DFT results

## [Sn(C<sub>5</sub>H<sub>7</sub>O<sub>2</sub>)(OH)(H<sub>2</sub>O)](aq), distorted seesaw, singlet, ligand bound by 2 carbonyl O; ligand, in any protonation state: acetylacetonate
B3LYP-D4/C-PCM with no outer waters results
shortest bond length from Sn to the ligand's carbonyl O: 2.226 Å
longest bond length from Sn to the ligand's carbonyl O: 2.242 Å
Sn–OH bond length: 2.092 Å
Sn–OH₂ distance: 2.823 Å